Within r²SCAN, Mn₂Cu₃Sb₄ (P6₃/mmc, no. 194) is found to have a states at the Fermi level per eV per atom of its element (Mn 3d) of 0.36, a states at the Fermi level per eV per atom of its element (Cu 3d) of 0.075, a states at the Fermi level per eV per atom of its element (Sb 5s) of 0.030 and a states at the Fermi level per eV per atom of its element (Sb 5p) of 0.28. La₂HfRh₃As₄ (P-4m2, no. 115) was studied in r²SCAN, where its states at the Fermi level per eV per atom of its element (La 5d) equals 0.25, its states at the Fermi level per eV per atom of its element (La 4f) equals 0.047, its states at the Fermi level per eV per atom of its element (Hf 5d) equals 0.40, its states at the Fermi level per eV per atom of its element (Rh 4d) equals 0.36, its states at the Fermi level per eV per atom of its element (As 4s) equals 0.031 and its states at the Fermi level per eV per atom of its element (As 4p) equals 0.13. Within r²SCAN, YMn₂Ge₂ (I4/mmm, no. 139) is found to have a states at the Fermi level per eV per atom of its element (Y 4d) of 0.65, a states at the Fermi level per eV per atom of its element (Mn 3d) of 0.57, a states at the Fermi level per eV per atom of its element (Ge 4s) of 0.029 and a states at the Fermi level per eV per atom of its element (Ge 4p) of 0.17. Within r²SCAN, V₂MoCo (P4/mmm, no. 123) is found to have a states at the Fermi level per eV per atom of its element (V 3d) of 0.86, a states at the Fermi level per eV per atom of its element (Mo 4d) of 0.24 and a states at the Fermi level per eV per atom of its element (Co 3d) of 0.31. Ta₃NbC (C2/m, no. 12) was studied in r²SCAN, where its states at the Fermi level per eV per atom of its element (Ta 5d) equals 0.55, its states at the Fermi level per eV per atom of its element (Nb 4d) equals 0.80 and its states at the Fermi level per eV per atom of its element (C 2p) equals 0.095. Within r²SCAN, Mg2Ag2Ga (C2/m) is found to have a states at the Fermi level per eV per atom of its element (Ag 4d) of 0.042, a states at the Fermi level per eV per atom of its element (Ga 4s) of 0.066 and a states at the Fermi level per eV per atom of its element (Ga 4p) of 0.54. Ag₅S (Cmmm, no. 65) was studied in r²SCAN, where its states at the Fermi level per eV per atom of its element (Ag 4d) equals 0.027 and its states at the Fermi level per eV per atom of its element (S 3p) equals 0.22. Within r²SCAN, LaCuZn₂Al (Imm2, no. 44) is found to have a states at the Fermi level per eV per atom of its element (La 5d) of 1.34, a states at the Fermi level per eV per atom of its element (La 4f) of 0.091, a states at the Fermi level per eV per atom of its element (Cu 3d) of 0.13, a states at the Fermi level per eV per atom of its element (Zn 3d) of 0.015 and a states at the Fermi level per eV per atom of its element (Al 3p) of 0.67. Nb₃W (Fm-3m, no. 225) was studied in r²SCAN, where its states at the Fermi level per eV per atom of its element (Nb 4d) equals 0.96 and its states at the Fermi level per eV per atom of its element (W 5d) equals 0.75. Within r²SCAN, MgNiCuGa (F-43m) is found to have a states at the Fermi level per eV per atom of its element (Ni 3d) of 0.56, a states at the Fermi level per eV per atom of its element (Cu 3d) of 0.090, a states at the Fermi level per eV per atom of its element (Ga 4s) of 0.067 and a states at the Fermi level per eV per atom of its element (Ga 4p) of 0.46. Within r2SCAN+U, AgPuO4 (C2/m) is found to have a states at the Fermi level per eV per atom of its element (Ag 4d) of 0.29, a states at the Fermi level per eV per atom of its element (Pu 6d) of 0.016, a states at the Fermi level per eV per atom of its element (Pu 5f) of 0.20 and a states at the Fermi level per eV per atom of its element (O 2p) of 0.091. Within r²SCAN, ZrCu₃Ga (P2₁/m, no. 11) is found to have a states at the Fermi level per eV per atom of its element (Zr 4d) of 1.25, a states at the Fermi level per eV per atom of its element (Cu 3d) of 0.12, a states at the Fermi level per eV per atom of its element (Ga 4s) of 0.049 and a states at the Fermi level per eV per atom of its element (Ga 4p) of 0.34.